First-principles data

| compound | space group | case | functional | remark | result |
|---|---|---|---|---|---|
| tetragonal tungsten molybdenum oxide (WMo2O6) | P42/mnm | (001) facet, d_slab = 12.1 Å | r²SCAN | - | work function 3.47 eV |
| triclinic Sr-Mg-Sn compound SrMg2Sn4 | P-1 | neutral vacant Sr site, supercell of 28 atoms | HISS | - | density of states within about 0.4 eV of the Fermi level 0.291 states/eV per atom |
| hexagonal titanium aluminum phosphide (Ti6Al2P) | P-62m | neutral P-on-Al antisite, 54-atom simulation cell, with respect to the elemental phases | HSE06 | doubtful: it includes the strain energy of another functional's geometry | formation energy -2.44 eV |
| monoclinic Hf2VS4Te2 | C2/m | - | MS-PBEl | doubtful: it includes the strain energy of another functional's geometry | formation energy -1.00 eV per atom |
| monoclinic Y2Si2O7 | P21/m | H-on-O substitution (site 5 of 5), 1 out of 28 | r²SCAN | - | net spin moment of the cell 1 μB; largest spin moment on one atom 0.094 μB |
| rhombohedral manganese nickel selenide (MnNiSe3) | R-3 | (0001) facet, d_slab = 10.5 Å | PBEsol | - | mean distance to the nearest neighbour 2.415 Å; distance between the film's outermost nuclei 7.954 Å; shortest distance between two atoms 2.394 Å |
| Ca4Mg | I4/m | (110) surface, 20.3 Å film | HSE06 | - | theoretical band gap 0.00 eV |
| cubic Mg-Pt-In compound MgPtIn | F-43m | (110) facet, d_slab = 8.9 Å | HSE06 | - | theoretical band gap 0.00 eV |
| trigonal Pb2CdSe2Te | P-3m1 | neutral H interstitial, 24-atom simulation cell, with respect to the elemental phases | PET-OMat-S (machine-learned potential) | - | formation energy 0.91 eV |
| orthorhombic Co-Ni-Al compound CoNi3Al4 | Pmmm | Cu-on-Co substitution, 1 out of 4 | HSE06 | - | density of states within about 0.4 eV of the Fermi level 0.321 states/eV per atom |
| SrGe2As2 | - | neutral vacant As site in a sheet, supercell of 35 atoms | HSEsol | - | net spin moment of the cell 1 μB; largest spin moment on one atom 0.091 μB |
| trigonal Mg2Cd2S3Te | P3m1 | P-on-Te substitution, 1 out of 4 | BEEF-vdW | - | substitution energy 0.86 eV |
| In2SeS | Pmn21 | - | r²SCAN | - | volume 26.3 Å³ per atom |
| tetragonal Ta-Mo compound Ta4Mo5 | I4/mmm | (110) facet, d_slab = 20.3 Å | MS0 | - | work function 4.62 eV |
| monoclinic ordered Zr0.75Ti0.25Te2 | C2/m | - | PBEsol+DMFT | - | largest lasting moment of a d shell in the paramagnet 0.130 μB; largest instantaneous moment of a d shell 1.529 μB |
| Pb2SeO4F2 | C2/c | (110) surface, 8.7 Å film | HSE06 | - | theoretical smallest direct gap 5.092 eV |